formula & symmetry & theory & remark & result \\
\hline
Im-3m Na(111) on P-62m TaN(10-10), fit 4 & - & r2SCAN+rVV10 & - & work of separation per unit area 1.96 J m⁻²; shortest interatomic distance across the interface 2.40 Å; contact potential difference Φ(Na) − Φ(TaN) -1.11 eV \\
CaMnO3 (100) with an Al (111) overlayer & - & r2SCAN+rVV10 & this method failed a lab check: work of separation & work of separation per unit area 3.24 J m⁻² \\
BiGaO3 (001) contacted by Pd2B (101) & - & r2SCAN+rVV10 with HSE06 band edges & this method failed a lab check: a barrier's change between two metals on one substrate & φBn 1.14 eV; φBp 1.80 eV \\
Ti4Pd & I4/mmm & DFT-r2SCAN & - & site magnetic moment (max.) 0.81 Bohr magnetons; μ_0M_s 0.00 T; magnitude of the spin polarization at the Fermi level 0.00 %; energy gain of the FM state over the most stable alternative spin configuration -30 meV per magnetic atom \\